DFT results

## Si-doped anatase TiO2 (I41/amd) with 3.12% of the Ti sites substituted (9.1×10²⁰ cm⁻³), periodic array of neutral dopants, at the undoped r2SCAN lattice, no spin-orbit coupling
TASK on r2SCAN geometries results
remark: not checked against measurements
dopant scattering potential for electrons (rms matrix element times cell volume, between states 0.66 Å⁻¹ apart and 0.12 eV from the band edge): 41 eV Å³

## α-Ga2O3 (R-3c) with F on 1.04% of the O sites (6.5×10²⁰ cm⁻³), periodic array of neutral dopants, at the undoped r2SCAN lattice, no spin-orbit coupling
LAK on r2SCAN geometries results
remark: not checked against measurements
dopant scattering potential for electrons (rms matrix element times cell volume, between states 0.59 Å⁻¹ apart and 1.04 eV from the band edge): 48 eV Å³

## AlAs (space group F-43m) doped with 3.4×10²⁰ cm⁻³ S occupying 1.56% of the As sublattice, periodic array of neutral dopants, at the undoped r2SCAN lattice, no spin-orbit coupling
r²SCAN results
remark: not checked against measurements
dopant scattering potential for electrons (rms matrix element times cell volume, between states 1.11 Å⁻¹ apart and 0.00 eV from the band edge): 53 eV Å³

## MgZnO2 (space group 26, Pmc2₁) with an W concentration of 6.6×10²⁰ cm⁻³ on Mg sites (3.12% of them), ordered alloy, periodic array of neutral dopants, at the undoped r2SCAN lattice, site symmetry m, no spin-orbit coupling
r²SCAN results
remark: not checked against measurements; another form is close in energy, and other methods may prefer it
dopant scattering potential for electrons (rms matrix element times cell volume, between states 0.56 Å⁻¹ apart and 0.78 eV from the band edge): 120 eV Å³

## cubic ZnS (F-43m) with Al on 3.12% of the Zn sites (8.0×10²⁰ cm⁻³), periodic array of neutral dopants, at the undoped r2SCAN lattice, no spin-orbit coupling
r²SCAN results
remark: not checked against measurements
dopant scattering potential for electrons (rms matrix element times cell volume, between states 0.58 Å⁻¹ apart and 1.17 eV from the band edge): 15 eV Å³

## MgZnO2 (Pmc21) with Al on 6.25% of the Zn sites (1.3×10²¹ cm⁻³), ordered alloy, periodic array of neutral dopants, at the undoped r2SCAN lattice, no spin-orbit coupling
TASK on r2SCAN geometries results
remark: not checked against measurements
dopant scattering potential for electrons (rms matrix element times cell volume, between states 0.74 Å⁻¹ apart and 1.26 eV from the band edge): 19 eV Å³

## Nb-doped InGaZnO4 (R3m, 4% of Ga sites, 4.9×10²⁰ cm⁻³), crystal with Ga and Zn in separate layers, periodic array of neutral dopants, at the undoped r2SCAN lattice, site symmetry m, no spin-orbit coupling
r²SCAN results
remark: not checked against measurements
dopant scattering potential for electrons (rms matrix element times cell volume, between states 0.50 Å⁻¹ apart and 0.80 eV from the band edge): 3 eV Å³

## α-Ga2O3 (R-3c) with a 4.17% Cl fraction on the O sublattice (2.6×10²¹ cm⁻³), periodic array of neutral dopants, at the undoped r2SCAN lattice, no spin-orbit coupling
TASK on r2SCAN geometries results
remark: not checked against measurements
dopant scattering potential for electrons (rms matrix element times cell volume, between states 0.86 Å⁻¹ apart and 1.91 eV from the band edge): 5 eV Å³

## monoclinic β polymorph of Ga2O3 (C2/m) with O-site Se doping (site fraction 5.56%, dopant density 3.2×10²¹/cm³), periodic array of neutral dopants, site beside 3 Ga (1 of them tetrahedral), at the undoped r2SCAN lattice, no spin-orbit coupling
r²SCAN results
remark: not checked against measurements
dopant scattering potential for electrons (rms matrix element times cell volume, between states 0.87 Å⁻¹ apart and 1.74 eV from the band edge): 13 eV Å³

## InP (F-43m) with Y on 3.12% of the In sites (6.1×10²⁰ cm⁻³), periodic array of neutral dopants, at the undoped r2SCAN+rVV10 lattice, no spin-orbit coupling
LAK on r2SCAN geometries results
remark: not checked against measurements
dopant scattering potential for electrons (rms matrix element times cell volume, between states 0.93 Å⁻¹ apart and 0.90 eV from the band edge): 80 eV Å³

## 2H-WS2 (P63/mmc) with Se on 6.25% of the S sites (2.3×10²¹ cm⁻³), bulk layered crystal, periodic array of neutral dopants, at the undoped r2SCAN+rVV10 lattice, no spin-orbit coupling
r2SCAN on r2SCAN+rVV10 geometries results
remark: not checked against measurements
dopant scattering potential for electrons (rms matrix element times cell volume, between states 1.14 Å⁻¹ apart and 0.01 eV from the band edge): 5 eV Å³